Computed values

compound; system; theory; remark; common logarithm of the barrier-crossing frequency per free site, in s⁻¹, from the gas at 1 Torr and 300 °C; common logarithm of the barrier-crossing frequency per free site, in s⁻¹, from the gas at 1 Torr and 400 °C; log10(k/s⁻¹) from the adsorbed state at 100 °C; log10(k/s⁻¹) from the adsorbed state at 200 °C; log10(k/s⁻¹) from the adsorbed state at 300 °C; log10(k/s⁻¹) from the adsorbed state at 400 °C
α-cristobalite SiO2(101) terminated by 4.9 non-geminal single silanol groups per nm²; "reaction O-Ni(C5H5)* + N2H4 → O-Ni(NHNH2)* + CpH (co-reactant's ligand exchange; following O-H* + NiCp2 → O-Ni(C5H5)* + CpH; the grafted Ni is bonded to one O of the surface), 1.63 nm² cell"; transition-state theory on r²SCAN+rVV10; "this method missed its lab check on barriers; the products lie above the transition state"; -2.2; -1.8; -7.4; -3.2; -0.4; 1.5